First-principles data

rVV10 predicts that NbMn₂Te₆ in C2/m has a compression modulus of 30 GPa.

DFT (PBEsol) predicts that LuZn₄ in I4/mmm has a compression modulus of 85 GPa.

DFT (PBEsol) predicts that Au₃Cd₄ in I4/mmm has a compression modulus of 97 GPa.

SevenNet-l3i5 (machine-learned potential) gives Co4Mn3 in R-3m a compression modulus of 318 GPa.

MACE-MPA-0 (machine-learned potential) gives AsNO in Cc a compression modulus of 26 GPa.

DFT (r2SCAN) predicts that VMoPd8 in P4/m (on the lattice of VMoNi8) has a compression modulus of 730 GPa.

DFT (r2SCAN) gives Nb₄AlSn in I422 a compression modulus of 159 GPa.

MACE-MPA-0 (machine-learned potential) predicts that La₃Mn₂N₃P₂ in I4/mmm has a compression modulus of 152 GPa.

hybrid DFT (HSE06) gives Nb₂Ni in Fmmm a compression modulus of 196 GPa.

DFT (PBEsol) gives CoAg2Cu in P4/mmm a compression modulus of 147 GPa.

DFT (PBEsol) predicts that TiTaRh₅Pt in Pmm2 has a compression modulus of 279 GPa.

DFT (r2SCAN) predicts that CrPt₂Al in P4/mmm (using the CrPt₂Ga cell parameters) has a compression modulus of 187 GPa.

DFT (PBEsol) gives CoSnBr6 in R-3 a compression modulus of 26 GPa.

MACE-MPA-0 (machine-learned potential) predicts that Fe₄IrCuGe₂ in P-4m2 has a compression modulus of 155 GPa.

PET-OMAD-S+D3(BJ) (machine-learned potential) gives KNa₄Cl₅ in Immm a compression modulus of 27 GPa.

SevenNet-0 (machine-learned potential) predicts that AuCo₄NiSn₂ in Amm2 has a compression modulus of 120 GPa.

MACE-MPA-0 (machine-learned potential) gives CdGeAs2 in Ama2 a compression modulus of 47 GPa. In experiments on CdGeAs2 (I-42d), the bulk modulus is 69.7 GPa.

PET-OMat-S (machine-learned potential) gives Pt₂AgCu₃ in P4/mmm a compression modulus of 155 GPa.

SOGGA11 gives Zr₂N₂Te in Immm a compression modulus of 113 GPa.

PET-OMat-S (machine-learned potential) gives Mg₃CdPbO₆ in R3m a compression modulus of 82 GPa.

PET-OMat-S (machine-learned potential) predicts that In₅Ga₂AsSb₆ in R3m has a compression modulus of 38 GPa.

MACE-MPA-0 (machine-learned potential) predicts that La2Ni2Au3 in C2/m has a compression modulus of 86 GPa.

DFT (r2SCAN) predicts that Nb4Al3 in P6/mmm has a compression modulus of 165 GPa.

DFT (PBEsol) gives LaAu₄Al₃ in P4/mmm a compression modulus of 106 GPa.